{"compound": "monolayer graphene in vacuum", "system": "one impact of a neutral 50 eV Ar atom, at normal incidence, aiming point 0.1 Å from the center of the largest gap between surface atoms, line of incidence 1.32 and 1.36 Å from two surface C atoms, substrate at 0 K, depths relative to the highest substrate atom, positive into the substrate", "method": "r2SCAN molecular dynamics", "remark": "one trajectory, not a mean", "depth of the projectile (at 41.2 fs) [Å]": 0.15, "depth of the projectile (at 81.8 fs) [Å]": 0.03, "depth of the projectile (at 115.4 fs) [Å]": -0.51, "depth of the projectile (at 137.8 fs) [Å]": -1.08, "depth of the projectile (at 158.7 fs) [Å]": -1.67, "depth of the projectile (at 178.9 fs) [Å]": -2.26}
{"compound": "α-cristobalite SiO2(101) at 4.9 single silanols nm⁻² after addition of HCl (4.9 nm⁻²)", "system": "one impact of a neutral 25 eV Ar atom, incident normal to the surface, aimed at a point 0.1 Å from the highest Si atom, on a line 1.42 Å from Cl 2.3 Å above the top and 0.07 Å from H 0.8 Å above the top, slab at 0 K, depths below the host's highest atom, with negative values above it", "method": "r2SCAN molecular dynamics", "remark": "one trajectory, not a mean", "depth of the projectile (at 1.2 fs) [Å]": -5.68, "depth of the projectile (at 7.1 fs) [Å]": -5.03, "depth of the projectile (at 13 fs) [Å]": -4.38, "depth of the projectile (at 19 fs) [Å]": -3.75, "depth of the projectile (at 24 fs) [Å]": -3.28, "depth of the projectile (at 26.7 fs) [Å]": -3.05}
{"compound": "MgO(100) surface without adsorbates", "system": "one impact of a neutral 5 eV H atom, incident along the normal, aimed at a point 0.1 Å from the highest Mg atom, on a line that passes 0.10 Å from Mg at the top and 0.09 Å from O 2.1 Å below the top, slab at 0 K, depths below the host's highest atom, negative above it", "method": "r2SCAN molecular dynamics", "remark": "one trajectory, not a mean", "depth of the projectile (at 0.3 fs) [Å]": -3.31, "depth of the projectile (at 2.3 fs) [Å]": -2.68, "depth of the projectile (at 4.3 fs) [Å]": -2.05, "depth of the projectile (at 6.4 fs) [Å]": -1.42, "depth of the projectile (at 8.7 fs) [Å]": -1.02, "depth of the projectile (at 10.3 fs) [Å]": -1.23}
{"compound": "single layer of WSe2", "system": "one impact of a neutral 25 eV Kr atom, along the surface normal, aim point offset 0.1 Å from the uppermost W atom, line of flight 1.84 Å from a top-layer Se and 1.87 Å from a second top-layer Se, substrate at 0 K, depths positive below the host's highest atom, negative above", "method": "r2SCAN molecular dynamics", "remark": "one trajectory, not a mean", "depth of the projectile (at 1.3 fs) [Å]": -3.55, "depth of the projectile (at 9.8 fs) [Å]": -2.90, "depth of the projectile (at 18.5 fs) [Å]": -2.25, "depth of the projectile (at 27.5 fs) [Å]": -1.61, "depth of the projectile (at 38 fs) [Å]": -0.98, "depth of the projectile (at 40.7 fs) [Å]": -0.86}
{"compound": "initially bare TiN(100), after adding 8.4 O per nm²", "system": "one impact of a neutral 25 eV Ar atom, incidence along the surface normal, impact parameter 1.91 Å with respect to O at height 0.2 Å and 0.89 Å with respect to N at depth 2.0 Å, surface temperature 0 K, depth counted downward from the top host atom", "method": "r2SCAN molecular dynamics", "remark": "one trajectory, not a mean", "depth of the projectile (at 1.2 fs) [Å]": -2.96, "depth of the projectile (at 7.1 fs) [Å]": -2.31, "depth of the projectile (at 13 fs) [Å]": -1.66, "depth of the projectile (at 19 fs) [Å]": -1.02, "depth of the projectile (at 25 fs) [Å]": -0.38, "depth of the projectile (at 31.2 fs) [Å]": 0.24}
{"compound": "F-modified Si(100) (13.5 F nm⁻² added to the bare p(2×2) buckled-dimer reconstruction)", "system": "one impact of a neutral 50 eV Ar atom, normal impact, aimed 0.1 Å from the top Si atom, perpendicular distances of the path 1.30 Å to F 0.8 Å above the top and 1.50 Å to F 0.6 Å above the top, slab temperature 0 K, depth zero at the host's highest atom, positive into the slab, negative above", "method": "r2SCAN molecular dynamics", "remark": "the slab is thin for this impact; one trajectory, not a mean", "depth of the projectile (at 0.8 fs) [Å]": -3.75, "depth of the projectile (at 5 fs) [Å]": -3.10, "depth of the projectile (at 9.2 fs) [Å]": -2.45, "depth of the projectile (at 13.6 fs) [Å]": -1.80, "depth of the projectile (at 19 fs) [Å]": -1.21, "depth of the projectile (at 20.2 fs) [Å]": -1.15}
{"compound": "bare (110) face of W", "system": "one impact of a neutral 5 eV Cl atom, normal impact, in-plane distance from the aim point 0.87 Å for outermost-layer W and 0.84 Å for W at depth 2.1 Å, sample at 0 K, depths referenced to the topmost host atom, negative outward", "method": "r2SCAN molecular dynamics", "remark": "one trajectory, not a mean", "depth of the projectile (at 1.3 fs) [Å]": -3.47, "depth of the projectile (at 11.4 fs) [Å]": -2.84, "depth of the projectile (at 20.9 fs) [Å]": -2.21, "depth of the projectile (at 32.9 fs) [Å]": -1.51, "depth of the projectile (at 34.9 fs) [Å]": -1.46, "depth of the projectile (at 46.4 fs) [Å]": -1.52}
{"compound": "a-Si3N4 with F and NH after structural rearrangement", "system": "one impact of a neutral 5 eV H atom, normal-incidence trajectory, lateral offset 1.77 Å from H (0.7 Å above top) and 1.30 Å from N (at top), T = 0 K, depths from the top host atom (positive into the slab)", "method": "r2SCAN molecular dynamics", "remark": "one trajectory, not a mean; a learned potential made the glass", "depth of the projectile (at 0.3 fs) [Å]": -2.86, "depth of the projectile (at 2.3 fs) [Å]": -2.23, "depth of the projectile (at 4.4 fs) [Å]": -1.60, "depth of the projectile (at 6.4 fs) [Å]": -0.97, "depth of the projectile (at 8.7 fs) [Å]": -0.35, "depth of the projectile (at 11.4 fs) [Å]": 0.24}
{"compound": "bare amorphous Al2O3", "system": "one impact of a neutral 50 eV Ar atom, incident along the normal, on a line that passes 0.79 Å from O 0.6 Å below the top and 0.88 Å from Al 1.2 Å below the top, slab at 0 K, depths below the host's highest atom, negative above it", "method": "r2SCAN molecular dynamics", "remark": "one trajectory, not a mean; a learned potential made the glass", "depth of the projectile (at 0.8 fs) [Å]": -2.62, "depth of the projectile (at 5 fs) [Å]": -1.97, "depth of the projectile (at 9.2 fs) [Å]": -1.32, "depth of the projectile (at 13.4 fs) [Å]": -0.70, "depth of the projectile (at 19 fs) [Å]": -0.03, "depth of the projectile (at 20 fs) [Å]": 0.06}
{"compound": "clean Si0.5Ge0.5(100)-p(2×2) surface with buckled dimers", "system": "one impact of a neutral 15 eV Ar atom, θ = 0°, aim point 0.1 Å from the topmost Si, impact parameter 0.10 Å to an Si at depth 0.9 Å and 1.97 Å to an Ge at depth 3.1 Å, T = 0 K, depth positive below the host's top atom, negative above", "method": "r2SCAN molecular dynamics", "remark": "one trajectory, not a mean", "depth of the projectile (at 1.3 fs) [Å]": -3.04, "depth of the projectile (at 8.9 fs) [Å]": -2.39, "depth of the projectile (at 16.6 fs) [Å]": -1.74, "depth of the projectile (at 24.6 fs) [Å]": -1.09, "depth of the projectile (at 34.1 fs) [Å]": -0.49, "depth of the projectile (at 36.2 fs) [Å]": -0.42}
{"compound": "fluorinated monoclinic HfO2(-111) at a coverage of 18.3 F nm⁻²", "system": "one impact of a neutral 50 eV Ar atom, normal incidence, trajectory passing 1.88 Å from a F atom 1.8 Å above the top and 1.18 Å from a F atom 1.2 Å above the top, slab at 0 K, depth measured down from the host's highest atom, negative above it", "method": "r2SCAN molecular dynamics", "remark": "one trajectory, not a mean", "depth of the projectile (at 0.8 fs) [Å]": -4.40, "depth of the projectile (at 5 fs) [Å]": -3.75, "depth of the projectile (at 9.2 fs) [Å]": -3.10, "depth of the projectile (at 13.5 fs) [Å]": -2.45, "depth of the projectile (at 18.3 fs) [Å]": -1.81, "depth of the projectile (at 23.7 fs) [Å]": -1.19}